Computed values

According to r²SCAN with a full core hole, an O atom (of a hydroxyl; neighbours Ga at 1.85 Å (which has 4 O), In at 2.21 Å (5 O); H at 0.967 Å; 0.97 Å from the defect) at interstitial H (charge +1; as a hydroxyl; nearest metals Ga at 2.5 Å, In at 2.7 Å, Zn at 3.0 Å, In at 3.2 Å and Ga at 3.6 Å) in InGaZnO$_4$ quenched into the amorphous state at 270 K ps⁻¹ (1 eV line broadening, absolute energy scale set by the measured peak of ZnO) (remark: such values missed their lab check; a learned potential made the glass) has an onset of the O K-edge absorption (where the cross-section reaches 0.25 Mb) of 533.78 eV, a centroid of the O K-edge absorption (over 528 to 548 eV) of 539.34 eV, a peak energy of the O K-edge absorption (1st of 2 peaks) of 536.4 eV and a peak energy of the O K-edge absorption (2nd of 2 peaks) of 538.2 eV.